Sm₃DyHo₄ (space group Pmn2₁) / DFT-r2SCAN / net magnetic moment excluding 4f moments: 4.62 μB per formula unit / magnetisation excluding the 4f contribution: 0.20 T / Fermi-level spin polarization in percent (4f moments excluded): 7